Formula & Symmetry & Case & Functional & Density of states within about 0.4 eV of the Fermi energy [states/eV per atom] \\
\hline
Hf₅Te₄ & I4/m, tetragonal & Mo_{Hf} defect (12-fold site), x_Mo = 10% & r²SCAN & 0.458 \\
Nb6WZn & I4/mmm & - & r²SCAN & 0.960 \\